Simulation summary

[optB88-vdW] δ-Pd₂Al₃ (P-3m1, #164), Zr_{Al} (6-fold site), with 3.7% zirconium: mean density of states in a window of roughly ±0.4 eV centred on E_F = 0.252 states/eV per atom